First-principles data

crystal	space group	case	theory	remark	result
amorphous GeSe	-	reaction Ge-Se + H2O → Ge-OH + H-Se of one molecule with one Ge-Se bond, at one 2.52 Å bond picked for a low transition state, with the attacked Ge bonded to 3 Se, and the leaving Se to 2 Ge at an angle of 89° to the bond	transition-state theory on r²SCAN+rVV10	not checked against measurements; a learned potential made the glass; the attacked bond doesn't fully break; a higher saddle may lie on the way; no tunnelling or back reaction	log10 prefactor (s⁻¹, incl. ZPE term, 900 °C) 12.6
gas-phase protolysis SiH(N(CH3)2)3 + HBr → SiBr(N(CH3)2)3 + H2	-	-	ωB97X-D3(BJ)	-	activation entropy at 298 K and 1 bar relative to the separated reactants on the singlet surface -147.9 J/(mol K); zero-point energy of the singlet transition state relative to the separated reactants 7.5 kJ/mol
Ti	P63/mmc	free-standing 0.44 nm diameter [0001] nanowire, 4 atoms per repeat, 300 K, current along the wire	PBEsol on rescaled r²SCAN geometries	not checked against measurements; a lower magnetic state may have been missed	conductance in the ballistic limit 1.50 G₀; area-specific ballistic conductance G_bal/A 0.799 ×10¹⁵ S/m²; per-area ballistic conductance ratio (G/A)/(G/A)_bulk 1.08; relative conductivity σ/σ_bulk (constant-τ approximation, same τ for both) 1.42; majority-spin fraction of the ballistic conductance 66 %
surface reaction Hf(NH)Cl₃_ads → Hf(NH)Cl₂_ads + Cl_ads on HfN(100), Hf/N termination	-	-	RPBE//rev-vdW-DF2	-	energy barrier for the surface reaction from the adsorbed initial state 0.84 eV